First-principles data

lone W atom adsorbed on Cu(110) with both in-plane lattice constants expanded by 1.5% by r²SCAN+rVV10 (remark: not checked against measurements; the adatom is metastable, as it's lower once it enters or rearranges the surface; functionals disagree on its spin) -> Ed (hopping, second easiest direction) 1.738 eV, energy barrier for the exchange mechanism with a surface atom 0.125 eV
Cu adatom on bare GaAs(110) by r²SCAN+rVV10 (remark: this method missed its lab check on barriers; the search for paths was incomplete; the adatom is metastable, as it's lower once it enters or rearranges the surface) -> Ed (hopping, second easiest direction) 0.440 eV
a single Pt adatom on bare InAs(110) by HSE06//r²SCAN+rVV10 (remark: the same calculation in r2SCAN+rVV10 missed its lab check on barriers; the adatom is metastable, as it's lower once it enters or rearranges the surface; it may sink or react before it hops) -> Ed (hopping, second easiest direction) 1.047 eV